At the r2SCAN level, trigonal Ba3ZrPb2O9 in P-3m1, no. 164 (on the lattice of Ba3ZrSn2O9) shows a mean electron mass of 0.28 m_e.

At the PBE level, rhombohedral InSc3O6 in R-3, no. 148 shows a mean electron mass of 0.55 m_e.

According to AM05, trigonal In2Ga3AlP6 in P3m1, no. 156 has a mean electron mass of 0.18 m_e.

At the r2SCAN level, monoclinic ScIn2BN4 in C2/m, no. 12 shows a mean electron mass of 0.14 m_e.

According to rSCAN, trigonal Cu2InGaO4 in P-3m1, no. 164 has a mean electron mass of 0.46 m_e.

At the PBEsol level, CdZnGeO4 in Imma shows a mean electron mass of 0.20 m_e.

At the PBE level, ScGa2Al2N5 in R3m (at 10 GPa) (remark: doubtful) shows a mean electron mass of 1.50 m_e.

At the PBE level, rhombohedral InAl5N6 in R3, no. 146 shows a mean electron mass of 0.27 m_e.

According to r2SCAN, tetragonal ZrHfO4 in P-4m2, no. 115 has a mean electron mass of 0.89 m_e.

According to LDA, Ge4Se3Te in Pm has a mean electron mass of 0.22 m_e.

At the PBE level, orthorhombic MgGeN2 in Pna21 shows a mean electron mass of 0.25 m_e.

According to vdW-DF-C09, tetragonal CuAlGeSe4 in I-4, no. 82 (+1% biaxial strain in the (100) plane) (remark: doubtful) has a mean electron mass of 0.16 m_e.

At the LDA level, trigonal HfZrSn2S8 in P3m1, no. 156 (+1.6% biaxial strain in the (0001) plane, other dimensions held) shows a mean electron mass of 0.60 m_e.

At the LDA level, monoclinic SiGe5N8 in Pm, no. 6 (+0.75% biaxial strain in the (001) plane) shows a mean electron mass of 0.31 m_e.

According to rev-vdW-DF2, a two-dimensional crystal of PtPdS4 has a mean electron mass of 0.43 m_e.

According to PBEsol, rhombohedral CdZnSn2O6 in R3, no. 146 (-2.25% biaxial strain in the (10-10) plane, other dimensions held) has a mean electron mass of 0.19 m_e.

At the LDA level, BaCdAsF in P4/nmm (+2% uniaxial strain along [001]) shows a mean electron mass of 0.24 m_e.

According to PBEsol, cubic Y2O3 in Ia-3 (-2% biaxial strain in the (001) plane) has a mean electron mass of 0.53 m_e.

At the PBEsol level, rhombohedral YLuSe2F2 in R-3m, no. 166 shows a mean electron mass of 0.51 m_e.

According to LDA (VWN), α-zirconium nitride iodide has a mean electron mass of 0.40 m_e.

According to r2SCAN, tetragonal yttrium orthoaluminate in I4/mcm, no. 140 has a mean electron mass of 0.63 m_e.

According to optB88-vdW, W2Se3S in Cm (-1.5% biaxial strain in the (100) plane) (remark: doubtful) has a mean electron mass of 0.52 m_e.

At the rev-vdW-DF2 level, trigonal W4SSe7 in P3m1, no. 156 (+0.8% biaxial strain in the (0001) plane) shows a mean electron mass of 0.48 m_e.

At the PBE level, cubic ZnSc2O4 in Fd-3m, no. 227 shows a mean electron mass of 0.47 m_e.

At the LDA level, SiO2 in P6222 (at 10 GPa) shows a mean electron mass of 0.54 m_e. In experiments on SiO2 (amorphous), the electron mass is 0.5 m_e (film, tunnelling effective mass, thermally grown thin oxide, Fowler-Nordheim tunnelling).

At the vdW-DF-C09 level, orthorhombic HfF2I2 in Cmmm, no. 65 (at 1.5 GPa) (remark: doubtful) shows a mean electron mass of 1.06 m_e.

According to GFN1-xTB (tight binding), 21R-SiC in R3m has a mean electron mass of 0.57 m_e. In the lab, SiC (α, wurtzite, P63mc) shows an electron mass of 0.6 m_e.

According to rev-vdW-DF2, GaAl3B2N6 in Cm has a mean electron mass of 0.42 m_e.

According to PBE, tetragonal HgInGaTe4 in I-4, no. 82 (+1.5% biaxial strain in the (001) plane) has a mean electron mass of 0.08 m_e.

According to LDA, NaLaTi2O6 in I-42m has a mean electron mass of 0.70 m_e.

At the PBEsol level, a two-dimensional crystal of BaBi2Te4 (on the lattice of PbBi2Te4) shows a mean electron mass of 0.11 m_e.

At the vdW-DF-C09 level, InSb3S6 in R3m (+2.25% shear strain between [11-20] and [1-100]) shows a mean electron mass of 0.23 m_e.